DFT results

HSE06 (relaxed in HSE06) predicts that interstitial O in amorphous Ga-Zn oxide (Ga:Zn = 5:1) (at a site where it rests at charge 0 as a peroxide ion, with O bonded to Ga at 1.90 Å, Ga at 2.23 Å, Zn at 2.36 Å, and O bonded to Ga at 1.96 Å, Ga at 2.08 Å) (remark: a learned potential made the glass; not checked against measurements, and a related check on crystals missed; the RPA puts such levels lower in energy; one site in one model) has a (0/2-) thermodynamic transition level below the conduction band edge of 1.83 eV.